DFT results

| Crystal | Symmetry | Method | Result |
|---|---|---|---|
| LaAgSnSe₃ | P3m1 | HSE06 hybrid DFT | calculated minimum direct band gap 1.94 eV |
| LiTbMg₅ | I4̄m2 | r2SCAN meta-GGA | atomic volume 23 Å³/atom |